r2SCAN+rVV10 predicts that tetragonal SnZnRu2 in P4/mmm, No. 123 has a B0 of 208 GPa. r²SCAN predicts that rhombohedral ZnRh2Te in R-3m, No. 166 has a B0 of 151 GPa. r²SCAN predicts that cubic Ga3InN4 in P-43m, No. 215 has a B0 of 179 GPa. r²SCAN predicts that monoclinic SrH2Te2O8 in C2/c, No. 15 has a B0 of 45 GPa.